{"formula": "Ba₂Ag(PO₄)₂", "sg": "C2/m", "xc": "r2SCAN", "magnetic moment [μB per atom]": 0.00}
{"formula": "MnFe₆Ga₆", "sg": "Immm", "xc": "r2SCAN", "magnetic moment [μB per atom]": 1.31}
{"formula": "BaPd₄Ge₁₂", "sg": "Im-3", "xc": "PBEsol", "magnetic moment [μB per atom]": 0.00}
{"formula": "MgVN₂", "sg": "P2/c", "xc": "r2SCAN", "magnetic moment [μB per atom]": 0.00}
{"formula": "CdZn3P8", "sg": "C2", "xc": "r2SCAN+rVV10", "magnetic moment [μB per atom]": 0.00}
{"formula": "MoO₃", "sg": "I23", "xc": "r2SCAN", "magnetic moment [μB per atom]": 0.00}
{"formula": "Li₁₇Si₁₂", "sg": "I-43m", "xc": "r2SCAN", "magnetic moment [μB per atom]": 0.00}
{"formula": "LaSc(BO3)2", "sg": "P-1", "xc": "r2SCAN", "magnetic moment [μB per atom]": 0.00}